Calculated properties

Crystal, Symmetry, Theory, Result
Al4Ni3Rh, "Im-3m, No. 229", HSE06, theoretical band gap 0.00 eV
Al2Ru2La, "I4/mmm, No. 139", HSE06, volume 19.0 Å³ per atom
MgSrBaTe3, "Cmcm, No. 63", PBEsol, lowest optical phonon at the zone centre (negative if imaginary) 22.05 cm⁻¹; mean electronic relative permittivity 6.513; long-wavelength refractive index (mean over directions) 2.552
Pt6TiMg, "P4/mmm, No. 123", LDA, formation energy -0.81 eV per atom